DFT results

## adsorbate-free monoclinic ZrO2(001) surface, ordered monolayer of the phosphonic acid C8H19O3P (R-PO(OH)2 → RPO3H* + H*, R = octyl, H* on a surface anion), 3.73 molecules/nm², 1 per cell
rev-vdW-DF2 results
remark: this kind of calculation missed its lab check; such changes were mostly too negative; the surface may rebuild to a lower form
work function shift ΔΦ on coating (vacuum-level step, excluding band bending): -1.14 eV

## amorphous In-Ga-Zn oxide (In:Ga:Zn = 10:1:1), O atom (of a hydroxyl; neighbours In at 2.14 Å (which has 5 O), In at 2.20 Å (6 O); H at 0.977 Å; 0.98 Å from the defect) at interstitial H (charge +1; as a hydroxyl; nearest metals In at 2.6 Å, Ga at 2.7 Å, In at 2.7 Å, In at 3.3 Å and In at 3.4 Å), 1 eV broadening, energy scale calibrated to ZnO's measured peak
LAK with a full core hole on r²SCAN geometries results
remark: such values missed their lab check; a learned potential made the glass; includes a lasting rearrangement of the glass
X-ray absorption onset E_onset at the O K edge (0.25 Mb criterion): 532.92 eV
intensity-weighted mean energy of the O K-edge absorption (528–548 eV): 538.91 eV
photon energy of the 1st of 3 absorption maxima at the oxygen K edge: 536.5 eV
photon energy of O K-edge absorption peak 2 of 3: 538.9 eV
hν at O K-edge XAS peak 3 of 3: 545.7 eV

## magnesium-doped Hf0.75Zr0.25O2 in the polar Pca2_1 phase, Mg on 6.25% of cation sites with compensating V_O on 3.12% of O sites, zero stress, one Hf23Zr7Mg2O62 special quasirandom structure (SQS)
hybrid DFT (HSE06) results
remark: not checked against measurements
cell parameter a: 5.223 Å
unit-cell dimension along the b axis: 5.044 Å
cell length c: 5.080 Å

## bare Cu(111), N atom (in C2H6N; bonded to 2 C, and to 2 Cu of the surface) of reacted Sn(NMe2)4 (split into C6H18N3Sn (on Cu) and C2H6N (on Cu)), coverage 0.67 per nm²
PBEsol ΔSCF on r²SCAN+rVV10 geometries results
remark: its lab check passed, but had no case like this; other products may be lower
N 1s core-level binding energy relative to EF (calibrated against one experimental peak): 397.85 eV

## amorphous In-Ga mixed oxide with a molar In-to-Ga ratio of 1:5, Ga atom (bonded to 4 O; to 5 O without the defect; 2.26 Å from the defect) at an O vacancy (charge +2; the missing O was bonded to 3 Ga; nearest metals Ga at 2.2 Å, Ga at 2.3 Å, Ga at 2.3 Å, Ga at 3.4 Å and In at 3.4 Å)
DFT (r2SCAN) results
remark: such values missed their lab check; a learned potential made the glass
⁷¹Ga quadrupole coupling constant (C_Q): 17.3 MHz
quadrupole asymmetry parameter η: 0.36

## amorphous Ga-Zn mixed oxide with a molar Ga-to-Zn ratio of 5:1, O atom (neighbours Ga at 1.84 Å (which has 4 O), Ga at 1.92 Å (5 O), Ga at 1.97 Å (5 O)), quenched structure 3 without defects, reorganized into a lower-energy form, spectrum broadened by 1 eV, energy scale aligned using the measured ZnO peak
r²SCAN with half a core hole results
remark: such values missed their lab check; a learned potential made the glass
X-ray absorption onset E_onset at the O K edge (0.25 Mb criterion): 533.02 eV
intensity-weighted mean energy of the O K-edge absorption (528–548 eV): 539.29 eV
photon energy hν of the single maximum in the O K-edge photoabsorption cross-section: 535.6 eV

## 4H-carborundum (#186), Mg–B complex (Mg_Si–B_Si), 4H polytype, charge 0, spin 3/2, on the quasi-cubic site of Si and the quasi-cubic site of Si, about C1 symmetry, nucleus: Mg with 4 C at 2.12 to 2.16 Å, part of the defect, 2.12 Å from the atom with the most spin
PBEsol on HSE06 geometries results
remark: the ground state is unsure; the sign means little, as η is near 1
magnesium-25 quadrupole coupling constant eQV_zz/h: 2.77 MHz

## TiN(100) (clean surface), F atom (bonded to C, and to Ti of the surface; one of 2 alike) of intact adsorbed CF2, adsorbate coverage of 0.86 per nm²
PBEsol ΔSCF on r²SCAN+rVV10 geometries results
remark: its lab check passed, but had no case like this
F 1s core-level binding energy relative to EF (calibrated against one experimental peak): 686.34 eV

## cubic Mg3CdTe4 (#215), Pt interstitial (Pt_i), ordered alloy, μ(Pt) = 0 eV vs. the pure element
r²SCAN+rVV10 with HSE06 band edges results
remark: a lower state may be missing; the defect may not keep this charge in a larger cell; an unsure finite-size correction; not checked against measurements
E_f(q = +3, EF = E_VBM): 1.06 eV

## wurtzite AlN (P63mc), Zr on Al's site, charge -1, 2 unpaired electrons, no free-carrier scattering, 1e20 defects/cm³, 300 K, relaxation-time approximation
HSE06 (partly with r²SCAN force constants) + T-matrix and Boltzmann transport results
remark: the same calculation in r2SCAN missed its lab check on dopants that give free carriers; the defect's scattering is probably a little low; leaves out scattering by the defect's spin or reorientation; from a small supercell, whose images affect the defect strongly
frequency below which phonons carry 50% of the heat: 3.0 THz
phonon mean free path ℓ at which the normalised accumulated κ is 50%: 230 nm

## gallium monoarsenide, vacancy–Be complex (Va_Ga–Be_Ga), net spin moment: 2 μB for charge -2, 1 μB for charge -3
DD-r²SCAN results
remark: the pair isn't bound at some charges; from an extrapolated curve; such barriers missed their lab check, and real ones can be far lower
electron capture barrier Eb (classical, CCD, initial charge state q = -2): 0.19 eV
electron capture barrier from Marcus theory (initial charge state -2): 0.36 eV
classical hole capture barrier at charge -3 from the configuration coordinate diagram: 0.87 eV
Marcus-theory energy barrier to hole capture, initial charge -3: 0.43 eV

## otherwise adsorbate-free Si(001)(2×1), band of the bend of CH bonded to three Si (2 modes per cell) at the reacting site before the step Cl* + H* → HCl(g) (at the two atoms of one dimer (Si-Cl and C-H)), lateral cell size 2.4 nm²
rev-vdW-DF2 results
remark: not checked against measurements
surface-normal component of the infrared intensity per cell: 3.9 km/mol

## clean Ru(0001) surface, band of the bend of SiH bonded to three Ru (2 modes per cell) at the reacting site after the step SiH3* → SiH2* + H* (earlier: SiH4 dissociates at its bond to H), lateral cell size 1.0 nm²
rev-vdW-DF2 results
remark: not checked against measurements; other bonds also changed, which the equation doesn't show; the product may have lower forms
surface-normal component of the infrared intensity per cell: 0.0 km/mol

## the reaction H2O2* → 2 OH* on Mo(110) precovered with 1.7 PhEt per nm², 1.75 nm² cell, PhEt: ethylbenzene
harmonic transition-state theory on rev-vdW-DF2 results
remark: this method missed its lab check on clean surfaces' barriers; the search may have missed a lower arrangement of the layer; no saddle, as the path falls straight to the products; may be too fast, as any rise to the separated fragments isn't counted; a reactant or product has no intact minimum
log10 of the reverse rate coefficient in s⁻¹ per surface site at 300 °C, for unit coverages of the reacting species: -31.3

## amorphous In-Ga-Zn oxide (In:Ga:Zn = 2:3:1), In atom (bonded to 4 O and 1 H; to 4 O without the defect; 1.82 Å from the defect) at an O vacancy holding one H (charge -1; as H on metal; the missing O was bonded to 3 In; nearest metals In at 1.8 Å, In at 2.3 Å, In at 2.5 Å, Zn at 2.9 Å and Ga at 3.0 Å)
DFT (r2SCAN) results
remark: such values missed their lab check, which had only other elements; a learned potential made the glass; metals trap two of the electrons, and in HSE06 such forms are almost never as stable as charge +1; the sign means little, as η is near 1
C_Q (e²qQ/h) of ¹¹⁵In: 234 MHz
quadrupole asymmetry parameter η: 0.93

## hydroxylated α-cristobalite SiO2(101) (4.9 OH/nm², single silanols), etch step (*O)SiF3 + HCl(g) + NH3(g) → *OH + NH3(g) + SiClF3(g) (HCl breaking the last Si-O back bond, with NH3 as the proton's relay; once the site has reacted with 2 HF), periodic slab with a lateral area of 1.63 nm²
RPBE//r²SCAN+rVV10 results
remark: r2SCAN+rVV10 missed its lab check on barriers; a higher saddle may lie on the way; the saddle covers only a later part of the step
transition-state energy relative to the separated reactants: 0.84 eV

## Mg at the Σ11 (113)[1-10] STGB in fcc Al, boundary loaded with 1.08 solute atoms per nm²
DFT (PBEsol) results
remark: the same calculation in r2SCAN missed its lab check
segregation energy at the most stable site, relative to the most stable site in bulk Al (negative = bound): -0.12 eV

## hydroxylated α-Al2O3(1-102) with surface densities of 4.1 nm⁻² terminal OH and 4.1 nm⁻² bridging OH, etch step HF(g) → F (on 1 Al) + H (on 1 O) (HF splitting its H-F bond, starting over Al and O), periodic slab with a lateral area of 1.22 nm²
rev-vdW-DF2//r²SCAN+rVV10 results
remark: not checked against measurements
ΔE (separated reactants → product): -2.02 eV

## cubic metallic rhodium (#225), Ti_Rh + C_i defect complex, 108-site cell, d_pair = 4.27 Å, 1 host neighbor in common, CN(C–Rh) = 6
RPBE on rescaled r²SCAN geometries results
remark: not checked against measurements
pair binding energy (positive when binding is favorable): 0.047 eV

## a free-standing (101) film of 4 cation layers cut from polar orthorhombic (Pca21) Hf0.5Zr0.5O2, polar axis c, Hf and Zr in alternate planes, with 1 × (OH⁻ added on the positive face and H⁺ added on the negative face) per 37 Å² cell
r²SCAN+rVV10 results
remark: not checked against measurements
relative polar displacement (film center/bulk, along P_bulk): 131 %
polar cation shift u⊥ w.r.t. anions (film center, toward the + face): 0.280 Å

## gallium mononitride, Mg–Li complex (Mg_Ga–Li_Ga), M_tot = 1 μ_B at q = 0, M_tot = 2 μ_B at q = -1, metastable state at q = 0
hybrid DFT (HSE06) results
remark: may be a broken-symmetry spin state; such energies were too low in their lab check
Eem for electron capture at q = 0 (vertical, if radiative): 2.20 eV
vertical photoionisation energy for hole release from charge state 0: 1.01 eV

## amorphous In-Ga mixed oxide with a molar In-to-Ga ratio of 2:1, O atom (bonded to 2 In and 1 Ga; 3.35 Å from the defect) at an O vacancy with one H 2.6 Å away (charge -1; as H on metal; the missing O was bonded to 3 In and 1 Ga; the metals nearest to the vacant site are In at 1.7 Å, Ga at 2.2 Å, In at 2.2 Å, Ga at 2.5 Å and Ga at 3.5 Å)
DFT (r2SCAN) results
remark: not checked against measurements; a learned potential made the glass; metals trap two of the electrons, and in HSE06 such forms are almost never as stable as charge +1; without the cell's charged background, about 0.2 eV higher per unit of positive charge; with the core hole its sign may differ
initial-state contribution to the O 1s binding energy shift from the average over O atoms in the defect-free film: -0.07 eV
initial-state O 1s core-level binding energy shift relative to the same atom in the defect-free structure: 0.32 eV

## C-type yttrium(III) oxide, N–Hf complex (N_O–Hf_Y), charge -1, spin 1/2, on the Y site with 6 O at a mean 2.28 Å, about C1 symmetry, nucleus: Y with 6 O at 2.28 to 2.36 Å, with the most spin
r²SCAN on HSE06 geometries results
remark: hardly checked against measurements for such a metal; the orbital term is left out, and may be large; the isotropic part lacks core polarization
⁸⁹Y isotropic hyperfine coupling constant: -43.8 MHz
⁸⁹Y dipolar hyperfine coupling constant T (A∥ = A_iso + 2T): -2.06 MHz

## isolated Co adatom on Au(111) under 3% biaxial tensile strain
r²SCAN+rVV10 results
remark: this method missed its lab check on metal adatoms
adsorption energy relative to the free atom (negative = bound): -3.307 eV